Computed values

With RPBE//r2SCAN+rVV10, we obtain for the reaction Hf(NH3)* + 4 F* → Hf vacancy + HfF4(NH3)(g) at a top Hf atom (originally bonded to 6 F) on amorphous HfOF$_{2}$ (a-HfOF$_{2}$) (1.39 nm^2 surface supercell) (remark: not checked against measurements; a state may be metastable; one site of one small amorphous model) a desorption energy of the etch product of 0.85 eV.

With ωB97M-V//r2SCAN+rVV10, we obtain for the reaction Zr(dmae)3* + F* → ZrF(dmae)3(g) (dmae = 2-dimethylaminoethoxide) at the added Zr atom (originally bonded to 6 F) on β-ZrF4(100) with one added ZrF4 unit (1.54 nm² cell) (remark: not checked against measurements) a desorption energy of the etch product of 4.12 eV.

With ωB97M-V//r2SCAN+rVV10, we obtain for the reaction Al(CH3)2* + F* → Al vacancy + AlF(CH3)2(g) at a top Al atom (originally bonded to 6 F) on α-AlF3(01-12) at its sixfold site (1.92 nm² cell) (remark: not checked against measurements) a desorption energy of the etch product of 4.03 eV.

With rev-vdW-DF2//r2SCAN+rVV10, we obtain for the reaction TiI* + 3 F* → Ti vacancy + TiF3I(g) at a top Ti atom (originally bonded to 4 O and 2 F) on fluorinated anatase TiO$_{2}$ (101) slab with 10.3 F atoms per square nanometre (1.16 nm^2 surface supercell) (remark: not checked against measurements) a desorption energy of the etch product of 3.04 eV.

Calculations on the reaction HfH3* + F* → HfH3F(g) at the added Hf atom (originally bonded to 6 F) on HfF$_{4}$(100) slab with one more HfF$_{4}$ unit (1.52 nm^2 surface supercell) with ωB97M-V//r2SCAN+rVV10 (remark: not checked against measurements) yield a desorption energy of the etch product of 2.69 eV.

Calculations on the reaction Co(OH)2* → Co vacancy + Co(OH)2(g) at a top Co atom (originally bonded to 5 Cl) on (10$\bar{1}$4) facet of CoCl$_{2}$ (1.49 nm^2 surface supercell) with r2SCAN+rVV10 (remark: not checked against measurements; a structure isn't fully relaxed) yield a desorption energy of the etch product of 3.67 eV.

With rev-vdW-DF2//r2SCAN+rVV10, we obtain for the reaction Zr(CH3CN)2* + 4 F* → Zr vacancy + ZrF4(CH3CN)2(g) at a top Zr atom (originally bonded to 6 F; already out on the surface, 6.4 Å from its lattice site) on ZrO$_{2}$($\bar{1}$11) (monoclinic, fluorinated surface, 18.0 F/nm²) (on a reconstructed surface, cell area 1.33 nm²) (remark: not checked against measurements; a state may be metastable; includes a rearrangement of the surface; the surface has many rebuilt forms, and lower ones may exist; the surface is metastable, as it has a lower form) a desorption energy of the etch product of 3.37 eV.

Calculations on the reaction Ba(NH3)2* + 2 F* → Ba vacancy + BaF2(NH3)2(g) at a top Ba atom (originally bonded to 7 F) on (111) facet of BaF$_{2}$ (1.48 nm^2 surface supercell) with RPBE//r2SCAN+rVV10 (remark: not checked against measurements) yield a desorption energy of the etch product of 3.51 eV.

With RPBE//r2SCAN+rVV10, we obtain for the reaction La(THF)2* + 3 Cl* → La vacancy + LaCl3(THF)2(g) at a top La atom (originally bonded to 8 Cl) on (10$\bar{1}$0) facet of LaCl$_{3}$ (1.96 nm^2 surface supercell) (remark: not checked against measurements; a state may be metastable) a desorption energy of the etch product of 0.70 eV.

Calculations on the reaction Al(dmae)* + 2 F* → Al vacancy + AlF2(dmae)(g) (dmae = 2-dimethylaminoethoxide) at a top Al atom (originally bonded to 3 F and 3 O) on fluorinated α-Al2O3(0001), with 10.2 F per nm² (in a rebuilt form of the surface, 1.37 nm² cell) with r2SCAN+rVV10 (remark: not checked against measurements; the surface has many rebuilt forms, and lower ones may exist) yield a desorption energy of the etch product of 6.14 eV.

Calculations on the reaction Ca(HCOO)* + F* → Ca vacancy + CaF(HCOO)(g) at a top Ca atom (originally bonded to 7 F) on (111) facet of CaF$_{2}$ (1.52 nm^2 surface supercell) with ωB97M-V//r2SCAN+rVV10 (remark: not checked against measurements) yield a desorption energy of the etch product of 6.07 eV.

Calculations on the reaction Co(Me2amd)2* + 2 H* (on O) → Co vacancy holding 2 H + Co(Me2amd)2(g) (Me2amd = N,N'-dimethylacetamidinate) at a top Co atom (originally bonded to 5 O) on bare CoO(100) (1.42 nm² cell) with HSE06-D3(BJ)//r2SCAN+rVV10 (remark: not checked against measurements; a structure isn't fully relaxed; another spin state is close in energy; crowded by its periodic images; includes a rearrangement of the surface) yield a desorption energy of the etch product of 3.60 eV.

With ωB97M-V//r2SCAN+rVV10, we obtain for the reaction Zn(OH)2* → Zn vacancy + Zn(OH)2(g) at a top Zn atom (originally bonded to 5 F) on (110) facet of ZnF$_{2}$ (1.65 nm^2 surface supercell) (remark: not checked against measurements) a desorption energy of the etch product of 4.31 eV.

With RPBE//r2SCAN+rVV10, we obtain for the reaction Ga(C2H5)2* + F* → GaF(C2H5)2(g) at the added Ga atom (originally bonded to 6 F) on GaF3(01-12) with one added GaF3 unit (2.01 nm² cell) (remark: not checked against measurements) a desorption energy of the etch product of 1.32 eV.

Calculations on the reaction CuI* → Cu vacancy + CuI(g) at a top Cu atom (originally bonded to 3 Cl) on CuCl(110) (1.60 nm² cell) with ωB97M-V//r2SCAN+rVV10 (remark: not checked against measurements; the whole slab distorted, so it may not be the real surface) yield a desorption energy of the etch product of 2.85 eV.

With ωB97M-V//r2SCAN+rVV10, we obtain for the reaction Sc(OH)3* → Sc vacancy + Sc(OH)3(g) at a top Sc atom (originally bonded to 5 F) on fivefold site of ScF$_{3}$(100) (1.62 nm^2 surface supercell) (remark: not checked against measurements; includes a rearrangement of the surface; the vacancy's form may be peculiar to r2SCAN+rVV10) a desorption energy of the etch product of 5.75 eV.

With r2SCAN+rVV10, we obtain for the reaction Cu(py)2* + Br* → Cu vacancy + CuBr(py)2(g) (py = pyridine) at a top Cu atom (originally bonded to 3 Br) on CuBr(110) (1.78 nm² cell) (remark: not checked against measurements; the whole slab distorted, so it may not be the real surface) a desorption energy of the etch product of 2.22 eV.

Calculations on the reaction Cu(NMe2)* + Cl* → Cu vacancy + CuCl(NMe2)(g) at a top Cu atom (originally bonded to 4 Cl) on (001) facet of CuCl$_{2}$ (1.67 nm^2 surface supercell) with HSE06-D3(BJ)//r2SCAN+rVV10 (remark: not checked against measurements; a lower magnetic state may exist; its electronic state is in doubt) yield a desorption energy of the etch product of 2.80 eV.